crystal & symmetry & functional & result \\
\hline
tetragonal Al$_{3}$FeSc$_{4}$ & P4/mmm & derived from VASP (r²SCAN) and from the RPA on formation and cohesion (on r²SCAN's orbitals) & RPA correction to the DFT formation energy 0.002 eV atom⁻¹ \\
MoPt2-type Pt$_{2}$V & Immm & r2SCAN & maximum local moment m$_{max}$ 1.10 μ_B; magnetic polarization J 0.00 T; absolute value of the spin polarization at E$_{F}$ 0.00 %; energy gain of the FM state over the most stable alternative spin configuration -49 meV per magnetic atom \\